When SrGe2BrCl5 (Cm) is calculated with DFT (LDA), the conduction-band effective mass is 0.72 m_0.